First-principles data

r²SCAN+rVV10 predicts that a CuInP₂Se₆ monolayer with the CuInP₂S₆ prototype structure (at +4% biaxial strain, in a form with the mobile ion in the middle plane, moved towards the phosphorus, on the polar form's lattice) (remark: not checked against measurements) has an E_rel (reference: polar phase) of 166.55 meV per 10-atom cell.